- TlInBr3 (R3), point defect Cd_In (site 2 of 2), 1 out of 6: PBEsol substitution energy E_sub 0.3 eV
- CdSnAsSb (Cc): r2SCAN unit-cell parameter a 9.003 Å, b 9.003 Å, c 7.636 Å, ρ 5.629 g/cm³, mean nearest-neighbor separation 2.691 Å, β angle of the conventional unit cell 125.3 deg
- Al7P2AsSb4 (R3m), Sn substituting for Sb (site 1 of 4), 1 in 16: HSE06 computed electronic gap between occupied and empty levels 0.000 eV
- wurtzite boron phosphide, point defect Br_P, 12.5% Br doping: HSE12 (remark: doubtful: the cells may differ in a second way, such as a distortion that only some of them made, so their differences needn't come from the stated change) computed largest energy gap near the Fermi level 2.724 eV, computed electronic gap between occupied and empty levels 2.724 eV [lab value: undoped BP (F-43m): band gap = 2.1 eV]
- Sc5S6 (C2/m): PET-OMat-S (machine-learned potential) frequency of the lowest Γ-point optical mode (negative values denote imaginary frequencies) 144.8 cm^-1
- Ga3N2As (P3m1), point defect Cd_Ga (site 3 of 6), 1 out of 18: PBEsol density of electronic states g(E) within roughly 0.4 eV on either side of the Fermi level 0.085 states/eV per atom
- Ni15In4Sn (P4/mmm), Ga substituting for In (site 2 of 2), 25% Ga: HSE06 density of electronic states g(E) within roughly 0.4 eV on either side of the Fermi level 0.280 states/eV per atom, spin polarization near the Fermi level -2.37 %, net spin magnetic moment per cell 7.222 μ_B, maximum atom-resolved spin moment 0.659 μ_B
- Pb4Se3Te (C2/m), neutral point defect Se_Pb (site 5 of 5), 32-atom cell, μ_i = μ_i(pure element): r²SCAN-L (remark: doubtful: it includes the strain energy of another functional's geometry) E_form 2.0 eV
- Mg2C (dimagnesium carbide) (Fm-3m), point defect Se_Mg, 2.5% Se doping: DD-r²SCANH computed largest energy gap near the Fermi level 1.493 eV, computed electronic gap between occupied and empty levels 1.493 eV
- (001)-oriented Rh2Ga5 surface (C2/c), 10.7 Å thick: HISS computed band gap 0.0 eV
- BaAu3Tl3 (Pmmn): PBEsol density of electronic states g(E) within roughly 0.4 eV on either side of the Fermi level 0.406 states/eV per atom, Γ-point frequency of the computational cell's topmost phonon branch 118.6 cm^-1
- V3Cr5 (P4/mmm): PET-OMat-S (machine-learned potential) frequency of the lowest Γ-point optical mode (negative values denote imaginary frequencies) 78.17 cm^-1
- (110)-oriented RuPt3 surface (P4/mmm), 7.7 Å thick: PET-MAD-S 1.6 (machine-learned potential) surface formation energy 2.2 J/m^2
- rock-salt InAs (Fm-3m), Ge substituting for As, 1 in 16: HSE06 density of electronic states g(E) within roughly 0.4 eV on either side of the Fermi level 0.466 states/eV per atom
- Y5Rh2Pd (Fmmm), neutral point defect v_Pd, 32-atom cell, μ_i = μ_i(pure element): r²SCAN+rVV10 E_form 2.7 eV
- Cs2MnBr6 (Fm-3m), Bi substituting for Mn, 1 in 4: r2SCAN unit-cell parameter a 10.84 Å, ⟨d⟩ from the doped site to its 6 NNs 2.777 Å, lattice volume change on a per-atom basis 2.349 %